| formula | space group | method | formation energy [eV/atom] |
|---|---|---|---|
| Ti2WAl3 | Cmmm | mBEEF | -0.3 |